Simulation summary

| formula | case | theory | remark | total mass-weighted distortion ΔQ (-1/-2) [amu^½ Å] | maximum ionic displacement between the -1 and -2 charge states [Å] |
|---|---|---|---|---|---|
| α-quartz SiO2 | substitutional aluminum on the silicon site adjacent to substitutional tin on the silicon site (Al_{Si}–Sn_{Si}), total magnetization (μB): 0 for q = -1, 1 for q = -2 | DD-r2SCAN | the same atoms are lower as another defect; the pair isn't bound at some charges | 5.80 | 0.53 |